crystal	space group	system	theory	remark	result
unsupported 6-cation-layer HfO2 (100) slab cleaved from the monoclinic P21/c phase	-	3 H2O adsorbed on each surface per 27 Å² cell	r2SCAN+rVV10	not checked against measurements; some molecules are loosely bound and turn easily; sensitive to the arrangement of H; the k-mesh can miss a band edge	ionisation energy (face with the higher vacuum level) 7.75 eV; ionisation energy (face with the lower vacuum level) 6.52 eV; electron affinity (face with the higher vacuum level) 3.01 eV; electron affinity (face with the lower vacuum level) 1.78 eV; theoretical band gap (counting any surface states) 4.74 eV
Sr-deficient SrHfO3 perovskite (1 Sr vacancy and 2 H on interstitial sites per 8 f.u.)	-	lowest-energy configuration found, zero stress, space group Pm, pseudocubic axes a ≤ b ≤ c, single-domain response at 0 K and constant strain	r2SCAN+rVV10 with PBEsol's Born charges and ε∞	this method missed its lab check	lowest principal static permittivity 24.1; middle principal static permittivity 25.2; highest principal static permittivity 28.1
gaseous Co(mmp)3	-	mmp: 1-methoxy-2-methyl-2-propoxo	ωB97M-V//PBE0-D3(BJ)	a ground state's spin is unsure	energy of the triplet relative to the quintet 8.3 kJ/mol; energy of the broken-symmetry singlet relative to the quintet 22.6 kJ/mol
bare W(110) surface	-	reaction RuCpEt(CO)2 → Ru(C5H5)(CO)2* + Et* (RuCpEt(CO)2 = dicarbonyl(cyclopentadienyl)(ethyl)ruthenium), 1.13 nm² supercell	optB88-vdW//r2SCAN+rVV10	not checked against measurements	reaction energy (from the separated reactants to the adsorbed products, with the surface annealed) -4.68 eV
loss of H⁻ from gaseous AlH⁻ leaving a neutral Al atom	-	-	ωB97M-V//ωB97X-D3(BJ)	not checked against measurements; more diffuse functions might bind the anion more	dissociation energy at 0 K 2.41 eV
an interstitial N2 molecule in amorphous In-Zn oxide (In:Zn = 1:2)	-	at a site beside a void where it rests at charge 0 as an N2 molecule, with N bonded to Zn at 2.07 Å, and N bonded to In at 2.62 Å, Fermi level at the conduction band minimum, against N2 gas	HSE06 (relaxed in HSE06)	a learned potential made the glass; not checked against measurements; without dispersion; one site in one model	formation energy (charge 0) 1.49 eV
Ga2PdY	#63	r²SCAN geometry, a < c < b setting	r2SCAN + spin-orbit coupling + Boltzmann transport with a constant relaxation time	the same calculation in r2SCAN missed its lab check on Hall coefficients for a constant mean free path	ordinary weak-field Hall coefficient at 295 K (negative if electron-like) (field along a) 2.75 ×10⁻¹⁰ m³/C; ordinary weak-field Hall coefficient at 295 K (negative if electron-like) (field along b) 6.66 ×10⁻¹⁰ m³/C; ordinary weak-field Hall coefficient at 295 K (negative if electron-like) (field along c) 4.64 ×10⁻¹⁰ m³/C; ordinary weak-field Hall coefficient at 295 K (negative if electron-like) (averaged over directions) 4.68 ×10⁻¹⁰ m³/C
abstraction GeH4(g) + CH3(g) → GeH3(g) + CH4(g)	-	-	PW6B95-D3(BJ)//ωB97X-D3(BJ)	-	reaction enthalpy at 298 K -84.4 kJ/mol
gas-phase dissociative electron attachment e⁻ + Mo(NtBu)2(OH) → Mo(NtBu)(OH) + NtBu⁻	-	-	PBE0-D3(BJ)//ωB97X-D3(BJ)	not checked against measurements	thermochemical threshold energy at 0 K 4.10 eV
baddeleyite-type (P21/c) HfO2 with La substituting 6.25% of the cations, dopant-compensating vacancies on 1.56% of the O sites and additional uncompensated vacancies on 3.12% of the O sites	-	0 GPa, Hf30La2O61 quasirandom supercell, single configuration	r²SCAN	not checked against measurements	mean static permittivity (at fixed strain) 19.0; mean optical permittivity 5.04; lowest principal static permittivity (at fixed strain) 15.7; middle principal static permittivity (at fixed strain) 19.6; highest principal static permittivity (at fixed strain) 21.6
gaseous Mo(NtBu)⁺	-	quartet, cation of: (tert-butylimido)molybdenum	ωB97X-D3(BJ)	-	Hirshfeld charge on the Mo atom 0.86 e; Hirshfeld charge on the tert-butylimido ligand 0.14 e; Hirshfeld spin population on the Mo atom 3.19; Hirshfeld spin population on the tert-butylimido ligand -0.19
tetragonal BaTiO3	P4mm	H on O's site, on the 1b site with 2 Ti neighbours at a mean 2.05 Å	HSE	the perfect host is probably unstable at 0 K; this method missed its lab check on levels	zero phonon line (hole capture at charge 0) 3.10 eV; relaxation energy (hole capture at charge 0) 1.05 eV; mean phonon energy (hole capture at charge 0) 80 meV; lower bound on the Huang Rhys factor (hole capture at charge 0) 13.1; classical barrier to nonradiative capture (hole capture at charge 0) 1.01 eV; emission peak if radiative (hole capture at charge 0) 2.05 eV
TiO2/GeO2 superlattice (rutile phase, (100) stacking)	-	(m, n) = (7, 1) cation layers, stress σ = 0, space group P2/m	DD-PBE0 on r2SCAN+rVV10 geometries	not checked against measurements	theoretical band gap 2.99 eV
gas-phase DEA channel In(NCO)2 + e⁻ → In(NCO) + NCO⁻	-	-	B2GP-PLYP-D3(BJ)//ωB97X-D3(BJ)	not checked against measurements	thermochemical threshold energy at 0 K -1.84 eV
Si(110):H with one Si–H bond per top-layer atom	-	reaction Si-H* + SiCl4 → Si-Cl* + SiHCl3, 1.25 nm² supercell	r2SCAN+rVV10	-	length of the new Si-Cl bond in the product 2.09 Å
polar Pca21 ZrO2 containing 6.25 Y atoms per 100 cation sites and 1.56 compensating vacancies per 100 O sites (dopants successively filling adjacent cation sheets normal to [001])	-	stress: 0, cell: Zr30Y2O63, polarization reversal path: lowest found without constraints, formula units switched: 32	r²SCAN	not checked against measurements	switching barrier 16.2 meV per formula unit